DFT results

| formula | case | method | remark | quadrupole coupling C_Q of ⁶⁷Zn [MHz] |
|---|---|---|---|---|
| low-density a-InGaZnO4 model with ρ = 5.24 g·cm⁻³ | Zn atom (bonded to 3 O; 3.45 Å from the defect) at interstitial H (charge -1; as H on metal; nearest metals In at 1.9 Å, In at 2.1 Å, Ga at 3.1 Å, Zn at 3.3 Å and Zn at 3.5 Å) | LAK on r2SCAN geometries | such values missed their lab check; a learned potential made the glass; usually not the lowest form at this charge | 54.2 |